Calculated properties

Crystal & Space group & Case & Method & Remark & on-site IFC of W (softest axis) [eV/Å²] & W self-force constant in the principal direction of intermediate stiffness [eV/Å²] & on-site force constant of W along the stiffest direction [eV/Å²] \\
\hline
ZnInGaO$_4$ & R3m & point defect $\mathrm{W_{Zn}}$, ordered approximant, net defect charge +4 e & HSE06 & its small supercell probably lowers the symmetry & 47.6 & 68.3 & 68.4 \\